{"formula": "low quartz (SiO₂)", "case": "Al_{Si}–Naᵢ, charge -1, spin 1/2, about C1 symmetry, nucleus: O with 1 Si at 1.65 Å, 1 Al at 1.72 Å and 1 Na at 2.19 Å, 1.65 Å from the atom with the most spin", "xc": "HSE06", "remark": "this charge is never the stable one", "local p-channel spin population (PAW-sphere projection) [electrons]": 0.014}
{"formula": "alpha-Al₂O₃", "sg": "R3̄c", "case": "Hf_{Al}–V_{Al}, charge -1, spin 1/2, about C1 symmetry, nucleus: O with 3 Al at 1.87 to 1.99 Å, with the most spin", "xc": "HSE06", "local p-channel spin population (PAW-sphere projection) [electrons]": 0.656}
{"formula": "HfZrO4", "sg": "Pc", "case": "Sc on Hf's site next to a vacancy of O, polar orthorhombic phase, Hf and Zr in alternate (001) planes, charge 0, spin 1/2, on the O site with 2 Hf and 1 Zr at a mean 2.11 Å, about C1 symmetry, nucleus: O with 2 Zr at 2.05 to 2.16 Å and 1 Hf at 2.10 Å, 4.84 Å from the atom with the most spin", "xc": "HSE06", "local p-channel spin population (PAW-sphere projection) [electrons]": 0.013}
{"formula": "HfO₂", "sg": "Pca2₁", "case": "Al_{Hf}–V_{O}, charge 0, spin 1/2, on the O site with 4 Hf at a mean 2.18 Å, about C1 symmetry, nucleus: O with 3 Hf at 2.04 to 2.15 Å, 5.09 Å from the atom with the most spin", "xc": "HSE06", "remark": "the electron may be partly the host's own", "local p-channel spin population (PAW-sphere projection) [electrons]": 0.007}